Relaxed structures from a DFT study of interstitial F at the As core of the perfect 60° dislocation in GaAs (F-43m)

They can include metastable forms and reference structures, such as a clean host or a free molecule. Learned potentials proposed many of the starting structures, and made any amorphous part.

The defect in the dipole's cell (As288FGa288, charge -1), relaxed in r2SCAN:
577
Lattice="18.9511 -19.7375 -0.8986 22.6495 19.7375 0.508 0 0 16.0337" pbc="T T T"
As 24.823 -0.43 -0.231
As 23.018 -3.707 0.004
Ga 18.351 -2.875 -0.007
Ga 25.326 -2.869 0.005
Ga 23.184 -6.17 0.137
As 16.113 -3.756 0.081
As 20.642 -16.857 0.207
Ga 23.016 -16.02 0.207
As 23.187 -13.556 0.233
As 25.606 -10.274 0.228
Ga 20.928 -9.451 0.218
As 20.875 -6.991 0.158
As 27.959 -6.919 0.203
Ga 16.271 -6.201 0.221
As 30.344 -3.435 0.179
Ga 16.122 -16.035 0.265
As 16.277 -13.581 0.324
Ga 25.55 -12.762 0.254
Ga 18.578 -12.74 0.263
As 18.623 -10.284 0.263
Ga 27.953 -9.435 0.271
Ga 30.302 -5.983 0.28
Ga 14.068 -9.487 0.385
As 14.013 -7.062 0.388
Ga 11.627 -3.141 0.397
As 11.784 -10.294 0.511
Ga 32.879 -2.738 0.499
Ga 9.464 -6.381 0.623
As 7.153 -7.053 0.726
As 40.433 -0.434 0.661
As 33.521 -0.319 0.727
Ga 35.923 0.441 0.679
As 9.427 -3.988 0.754
As 36.466 2.867 0.834
Ga 5.168 -2.853 0.881
Ga 1.196 0.446 1.048
Ga 32.134 3.962 1.01
Ga 34.441 7.035 0.961
As 5.734 -0.436 1.063
As 8.814 2.767 1.147
As 32.129 6.354 1.064
F 11.061 0.18 1.229
Ga 8.157 0.371 1.162
As 29.896 3.113 1.162
Ga 29.811 10.274 1.166
Ga 11.353 3.463 1.318
As 11.316 6.009 1.26
Ga 13.653 6.933 1.343
Ga 27.561 7.077 1.251
As 13.66 9.45 1.282
As 27.518 9.497 1.265
Ga 25.328 13.592 1.345
Ga 25.452 3.742 1.413
As 18.411 6.155 1.417
As 25.314 6.189 1.357
Ga 20.716 6.985 1.41
As 20.671 9.446 1.382
Ga 16.004 10.276 1.356
Ga 22.974 10.283 1.356
As 23.026 12.74 1.384
As 16.066 12.762 1.358
Ga 18.423 13.56 1.401
As 25.502 16.045 1.422
As 16.266 2.845 1.484
As 23.216 2.861 1.509
Ga 18.571 3.692 1.504
As 18.625 16.023 1.46
Ga 20.993 16.867 1.47
As 14.428 -0.527 1.561
As 21.367 -0.439 1.749
Ga 16.68 0.399 1.666
Ga 23.624 0.421 1.733
As 28.275 -0.355 1.775
As 19.523 -3.714 2.02
Ga 21.801 -2.879 1.981
Ga 30.281 0.888 2.039
As 26.607 -3.654 2.052
Ga 14.944 -2.93 2.055
Ga 28.956 -2.764 2.118
Ga 19.533 -16.021 2.22
Ga 22.037 -12.732 2.239
As 22.092 -10.267 2.225
Ga 24.423 -9.451 2.222
As 17.422 -7.013 2.225
As 24.39 -6.976 2.157
Ga 19.702 -6.17 2.154
Ga 26.718 -6.132 2.182
As 17.201 -16.882 2.255
As 19.709 -13.562 2.259
Ga 15.178 -12.734 2.343
As 29.12 -10.313 2.295
Ga 17.483 -9.461 2.273
As 31.479 -6.884 2.314
As 15.199 -10.298 2.372
Ga 12.866 -6.264 2.405
As 12.754 -3.836 2.403
Ga 10.638 -9.525 2.537
Ga 33.856 -6.117 2.458
As 34.023 -3.638 2.507
As 10.611 -7.122 2.598
Ga 36.453 -2.862 2.571
As 36.985 -0.432 2.673
Ga 39.357 0.42 2.674
Ga 6.064 -6.216 2.759
Ga 8.432 -3.107 2.824
Ga 32.573 0.716 2.771
As 6.138 -3.784 2.863
Ga 35.459 3.78 2.859
As 35.538 6.206 2.943
As 2.281 -0.413 3.039
As 33.169 3.077 2.981
Ga 4.657 0.442 3.07
As 5.201 2.868 3.104
Ga 30.994 7.113 3.092
As 30.964 9.517 3.148
As 9.015 -0.753 3.153
Ga 7.64 3.635 3.15
Ga 28.765 3.907 3.181
As 7.759 6.121 3.166
As 28.715 6.317 3.239
Ga 10.139 6.901 3.243
As 12.678 2.72 3.338
Ga 12.49 10.328 3.267
Ga 26.39 10.305 3.285
As 26.418 12.741 3.333
Ga 13.121 0.259 3.448
As 26.6 2.915 3.422
Ga 14.997 3.647 3.448
As 14.882 6.127 3.368
As 21.885 6.16 3.419
Ga 17.211 6.971 3.408
Ga 24.163 7.007 3.366
As 17.182 9.445 3.368
As 24.111 9.456 3.353
Ga 19.51 10.266 3.387
As 19.572 12.731 3.402
Ga 21.899 13.568 3.398
Ga 24.429 16.894 3.442
As 19.773 2.859 3.531
Ga 22.048 3.704 3.499
As 22.098 16.025 3.462
As 17.894 -0.442 3.717
Ga 20.16 0.413 3.711
Ga 27.049 0.497 3.73
As 24.823 -0.43 3.777
As 23.017 -3.707 4.013
Ga 18.337 -2.876 4
Ga 25.325 -2.868 4.014
Ga 23.183 -6.169 4.145
As 16.097 -3.748 4.088
As 20.644 -16.858 4.214
Ga 23.018 -16.024 4.215
As 23.188 -13.558 4.242
As 25.606 -10.273 4.238
Ga 20.927 -9.45 4.226
As 20.875 -6.99 4.166
As 27.959 -6.919 4.212
Ga 16.267 -6.192 4.226
As 30.344 -3.435 4.187
Ga 16.121 -16.035 4.272
As 16.277 -13.581 4.331
Ga 25.55 -12.761 4.265
Ga 18.578 -12.739 4.271
As 18.623 -10.283 4.271
Ga 27.952 -9.434 4.281
Ga 30.301 -5.983 4.289
Ga 14.066 -9.482 4.388
As 14.01 -7.056 4.39
Ga 11.635 -3.016 4.436
As 11.129 -0.651 4.414
As 11.783 -10.291 4.519
Ga 32.878 -2.738 4.507
Ga 9.471 -6.382 4.635
As 7.158 -7.053 4.737
As 40.438 -0.434 4.667
As 33.521 -0.319 4.735
Ga 35.922 0.442 4.686
As 9.47 -4 4.765
As 36.466 2.867 4.842
Ga 5.156 -2.854 4.896
Ga 32.134 3.962 5.018
Ga 34.441 7.038 4.968
As 5.694 -0.438 5.087
Ga 8.104 0.347 5.114
Ga 1.204 0.444 5.052
As 32.129 6.355 5.072
As 8.816 2.747 5.151
As 29.897 3.113 5.17
Ga 29.811 10.276 5.176
Ga 11.356 3.463 5.302
As 11.315 6.009 5.268
Ga 13.652 6.932 5.349
Ga 27.561 7.078 5.26
As 13.659 9.449 5.29
As 27.519 9.498 5.273
Ga 25.452 3.742 5.421
As 18.409 6.153 5.425
As 25.314 6.188 5.365
Ga 20.714 6.984 5.419
As 20.67 9.444 5.391
Ga 16.003 10.275 5.364
Ga 22.973 10.282 5.365
As 23.025 12.739 5.393
As 16.066 12.761 5.367
Ga 18.423 13.56 5.409
Ga 25.325 13.591 5.355
As 25.494 16.043 5.433
As 16.26 2.839 5.488
As 23.215 2.861 5.518
Ga 18.563 3.69 5.511
As 18.626 16.023 5.468
Ga 20.995 16.867 5.477
As 14.446 -0.536 5.555
Ga 16.677 0.393 5.68
Ga 23.619 0.42 5.739
As 21.36 -0.439 5.755
As 28.277 -0.355 5.782
As 19.519 -3.714 6.025
Ga 21.797 -2.879 5.987
Ga 30.282 0.888 6.047
As 26.607 -3.654 6.06
Ga 14.933 -2.92 6.078
Ga 28.956 -2.763 6.127
Ga 19.532 -16.021 6.226
Ga 22.036 -12.731 6.246
As 22.092 -10.267 6.232
Ga 24.422 -9.45 6.231
As 17.419 -7.011 6.231
As 24.39 -6.976 6.165
Ga 19.699 -6.169 6.161
Ga 26.718 -6.132 6.191
As 17.2 -16.882 6.262
As 19.708 -13.562 6.267
Ga 15.178 -12.733 6.349
As 29.119 -10.315 6.304
Ga 17.481 -9.459 6.279
As 31.478 -6.885 6.322
As 15.198 -10.297 6.375
Ga 12.869 -6.272 6.416
As 12.756 -3.859 6.402
Ga 10.638 -9.529 6.549
Ga 33.855 -6.118 6.466
As 34.022 -3.638 6.515
As 10.614 -7.13 6.61
Ga 36.452 -2.862 6.579
As 36.984 -0.433 6.679
Ga 39.356 0.421 6.679
Ga 6.07 -6.208 6.766
Ga 8.455 -3.094 6.809
Ga 32.574 0.716 6.779
As 6.155 -3.776 6.868
Ga 35.459 3.781 6.867
As 35.538 6.207 6.95
As 33.169 3.078 6.989
As 9.049 -0.729 7.122
As 2.269 -0.412 7.057
Ga 4.64 0.442 7.091
As 5.199 2.866 7.115
Ga 30.994 7.111 7.101
Ga 7.644 3.623 7.152
Ga 28.765 3.907 7.189
As 7.758 6.113 7.174
As 28.714 6.316 7.247
As 30.964 9.514 7.157
As 12.674 2.709 7.335
Ga 10.137 6.898 7.251
Ga 12.489 10.327 7.275
Ga 26.392 10.308 7.293
As 26.422 12.744 7.341
Ga 13.149 0.244 7.444
As 26.601 2.914 7.429
Ga 14.992 3.643 7.449
As 14.881 6.125 7.375
As 21.885 6.16 7.427
Ga 17.209 6.969 7.416
Ga 24.163 7.008 7.374
As 17.181 9.444 7.377
As 24.112 9.457 7.361
Ga 19.509 10.265 7.395
As 19.571 12.73 7.41
Ga 21.897 13.567 7.407
As 19.771 2.859 7.537
Ga 22.046 3.704 7.507
As 22.095 16.025 7.472
Ga 24.425 16.893 7.454
As 17.898 -0.443 7.728
Ga 20.161 0.413 7.722
Ga 27.051 0.496 7.736
As 24.824 -0.43 7.782
As 23.016 -3.707 8.019
Ga 18.34 -2.877 8.009
Ga 25.324 -2.869 8.021
As 16.103 -3.751 8.097
As 20.64 -16.857 8.222
Ga 23.015 -16.02 8.22
As 23.186 -13.555 8.249
As 25.605 -10.274 8.244
Ga 20.926 -9.45 8.234
As 20.874 -6.99 8.173
As 27.959 -6.919 8.22
Ga 16.268 -6.193 8.236
Ga 23.182 -6.169 8.153
As 30.345 -3.435 8.195
Ga 16.122 -16.035 8.28
As 16.276 -13.58 8.338
Ga 25.549 -12.762 8.27
Ga 18.577 -12.739 8.279
As 18.622 -10.282 8.279
Ga 27.952 -9.434 8.289
Ga 30.301 -5.983 8.297
Ga 14.069 -9.491 8.396
As 14.016 -7.07 8.396
Ga 11.644 -3.023 8.422
As 11.146 -0.649 8.411
As 11.785 -10.296 8.528
Ga 32.878 -2.738 8.516
Ga 9.471 -6.375 8.64
As 7.16 -7.052 8.744
As 40.427 -0.434 8.676
As 33.523 -0.319 8.743
Ga 35.925 0.442 8.694
As 9.472 -3.991 8.765
As 36.466 2.867 8.85
Ga 5.162 -2.854 8.896
Ga 32.134 3.961 9.026
Ga 34.442 7.034 8.977
As 5.708 -0.44 9.094
Ga 8.132 0.337 9.099
Ga 1.187 0.447 9.061
As 32.129 6.353 9.08
As 8.816 2.744 9.16
As 29.897 3.112 9.178
Ga 29.812 10.277 9.183
Ga 11.352 3.457 9.297
As 11.316 6.004 9.275
Ga 27.561 7.078 9.268
As 13.658 9.447 9.298
As 27.52 9.498 9.281
Ga 25.453 3.742 9.429
As 18.408 6.152 9.433
As 25.314 6.189 9.373
Ga 13.651 6.929 9.355
Ga 20.714 6.983 9.427
As 20.67 9.444 9.399
Ga 16.002 10.274 9.372
Ga 22.973 10.282 9.373
As 23.025 12.739 9.401
As 16.064 12.76 9.375
Ga 18.421 13.559 9.418
Ga 25.326 13.591 9.361
As 25.499 16.042 9.44
As 16.258 2.837 9.492
As 23.216 2.861 9.525
Ga 18.562 3.688 9.518
As 18.622 16.022 9.476
Ga 20.989 16.867 9.486
As 14.44 -0.541 9.575
Ga 16.675 0.391 9.685
Ga 23.628 0.421 9.746
As 21.372 -0.44 9.759
As 28.275 -0.356 9.791
As 19.521 -3.716 10.034
Ga 21.8 -2.88 9.996
As 26.607 -3.654 10.067
Ga 14.939 -2.926 10.085
Ga 28.956 -2.764 10.134
Ga 30.281 0.886 10.054
Ga 19.531 -16.021 10.235
As 22.091 -10.266 10.241
Ga 24.422 -9.451 10.239
As 17.421 -7.012 10.24
As 24.389 -6.976 10.173
Ga 19.701 -6.17 10.17
Ga 26.717 -6.132 10.199
As 17.2 -16.881 10.272
As 19.707 -13.562 10.276
Ga 22.036 -12.731 10.254
As 29.119 -10.316 10.311
Ga 17.482 -9.46 10.289
As 31.478 -6.885 10.33
Ga 15.179 -12.737 10.359
As 15.2 -10.301 10.386
Ga 12.873 -6.289 10.416
As 12.765 -3.879 10.387
Ga 33.855 -6.118 10.475
As 34.022 -3.638 10.524
Ga 10.637 -9.531 10.555
As 10.613 -7.132 10.613
Ga 36.452 -2.862 10.589
As 36.984 -0.432 10.69
Ga 39.355 0.421 10.692
Ga 6.069 -6.211 10.771
Ga 8.454 -3.099 10.808
Ga 32.574 0.715 10.786
As 6.154 -3.778 10.873
Ga 35.459 3.78 10.876
As 33.169 3.076 10.998
As 35.538 6.205 10.96
As 9.05 -0.736 11.136
As 2.259 -0.412 11.058
Ga 4.624 0.446 11.078
As 5.194 2.868 11.119
Ga 30.993 7.109 11.108
Ga 7.639 3.628 11.154
Ga 28.765 3.905 11.197
As 7.757 6.115 11.18
As 30.963 9.512 11.164
As 12.673 2.712 11.339
As 28.714 6.315 11.255
Ga 10.136 6.896 11.256
Ga 12.488 10.327 11.282
Ga 26.392 10.308 11.301
As 26.422 12.744 11.348
As 26.6 2.914 11.438
As 14.881 6.122 11.382
As 21.886 6.161 11.435
Ga 17.209 6.968 11.423
Ga 24.164 7.008 11.382
As 17.181 9.443 11.384
As 24.112 9.458 11.369
Ga 19.508 10.265 11.403
As 19.57 12.73 11.418
Ga 21.896 13.567 11.414
Ga 13.152 0.26 11.46
As 19.775 2.859 11.544
Ga 14.998 3.641 11.457
Ga 22.049 3.705 11.515
As 22.092 16.024 11.479
Ga 24.421 16.893 11.456
As 17.922 -0.445 11.719
Ga 20.18 0.414 11.725
Ga 27.05 0.496 11.746
As 24.823 -0.43 11.793
As 23.018 -3.707 12.028
Ga 18.344 -2.879 12.018
Ga 25.326 -2.868 12.03
As 16.103 -3.751 12.107
As 20.641 -16.857 12.231
Ga 23.015 -16.021 12.228
Ga 20.927 -9.451 12.243
As 20.875 -6.99 12.182
As 27.959 -6.92 12.228
Ga 16.271 -6.195 12.245
Ga 23.183 -6.17 12.161
As 30.344 -3.435 12.203
Ga 16.121 -16.035 12.29
As 16.276 -13.58 12.349
As 23.186 -13.556 12.258
Ga 25.55 -12.762 12.278
Ga 18.578 -12.739 12.288
As 18.623 -10.283 12.288
As 25.606 -10.274 12.253
Ga 27.952 -9.435 12.297
Ga 30.301 -5.984 12.305
Ga 14.07 -9.495 12.406
As 14.018 -7.072 12.403
Ga 11.657 -3.069 12.4
As 11.161 -0.698 12.412
As 11.783 -10.294 12.537
Ga 32.878 -2.738 12.524
Ga 9.469 -6.388 12.645
As 40.433 -0.434 12.687
Ga 35.922 0.441 12.704
As 7.156 -7.057 12.75
As 9.473 -4.003 12.762
As 33.52 -0.319 12.752
Ga 5.152 -2.857 12.894
As 36.466 2.867 12.859
Ga 32.134 3.961 13.035
Ga 34.441 7.035 12.986
As 5.673 -0.436 13.086
Ga 1.197 0.446 13.074
Ga 8.069 0.352 13.066
As 32.129 6.353 13.089
As 8.803 2.742 13.164
As 29.897 3.112 13.187
Ga 29.811 10.272 13.191
Ga 11.345 3.457 13.295
As 11.314 6.004 13.283
Ga 27.561 7.076 13.276
As 13.659 9.448 13.306
As 27.518 9.496 13.289
Ga 25.452 3.742 13.437
As 18.411 6.155 13.44
As 25.314 6.188 13.382
Ga 13.652 6.93 13.362
Ga 20.716 6.985 13.435
As 20.67 9.445 13.407
Ga 16.003 10.275 13.38
Ga 22.973 10.283 13.381
As 23.024 12.739 13.408
As 16.065 12.761 13.383
Ga 18.423 13.56 13.426
Ga 25.324 13.59 13.368
As 25.491 16.042 13.445
As 14.502 -0.541 13.546
As 16.267 2.838 13.501
As 23.216 2.861 13.534
Ga 18.57 3.692 13.526
As 18.624 16.023 13.485
Ga 20.993 16.868 13.495
Ga 16.73 0.395 13.677
As 21.366 -0.439 13.774
As 28.275 -0.356 13.8
Ga 23.624 0.42 13.758
As 19.525 -3.715 14.043
Ga 21.802 -2.879 14.005
As 26.607 -3.654 14.077
Ga 14.949 -2.93 14.102
Ga 28.956 -2.764 14.143
Ga 30.281 0.887 14.065
Ga 19.532 -16.021 14.245
As 22.092 -10.267 14.249
Ga 24.423 -9.451 14.247
As 17.422 -7.013 14.249
As 24.39 -6.976 14.181
Ga 19.702 -6.171 14.18
Ga 26.718 -6.132 14.207
As 17.2 -16.882 14.281
As 19.708 -13.562 14.284
Ga 22.037 -12.732 14.263
As 29.12 -10.316 14.32
Ga 17.483 -9.461 14.298
As 31.478 -6.885 14.339
Ga 15.179 -12.734 14.369
As 15.199 -10.298 14.398
Ga 12.875 -6.3 14.425
As 12.766 -3.882 14.394
Ga 33.855 -6.118 14.483
As 34.023 -3.639 14.532
Ga 10.636 -9.53 14.566
As 10.61 -7.129 14.625
Ga 36.453 -2.862 14.597
As 36.984 -0.432 14.698
Ga 39.356 0.421 14.699
Ga 6.062 -6.221 14.777
Ga 8.431 -3.136 14.799
Ga 32.574 0.716 14.796
As 6.131 -3.787 14.875
Ga 35.459 3.78 14.885
As 33.169 3.077 15.007
As 35.538 6.206 14.968
As 8.886 -0.726 15.122
As 2.273 -0.412 15.073
Ga 4.644 0.447 15.104
As 5.195 2.87 15.13
Ga 30.993 7.11 15.117
Ga 7.635 3.626 15.165
Ga 28.765 3.906 15.206
As 7.757 6.114 15.188
As 30.962 9.513 15.173
As 28.714 6.315 15.264
Ga 10.137 6.896 15.267
Ga 12.489 10.326 15.291
Ga 26.389 10.304 15.309
As 12.682 2.77 15.364
As 26.6 2.914 15.447
As 14.887 6.14 15.392
As 21.885 6.16 15.444
Ga 17.218 6.976 15.433
Ga 24.163 7.007 15.391
As 17.184 9.449 15.393
As 24.111 9.456 15.377
Ga 19.512 10.268 15.412
As 19.573 12.732 15.427
As 26.416 12.74 15.356
Ga 21.899 13.568 15.424
Ga 13.399 0.412 15.452
Ga 15.026 3.668 15.472
Ga 22.049 3.704 15.524
As 22.097 16.026 15.488
Ga 24.427 16.894 15.468
As 19.774 2.86 15.554
As 11.244 -0.781 15.731
As 17.906 -0.442 15.746
Ga 20.169 0.415 15.743
Ga 27.05 0.496 15.755
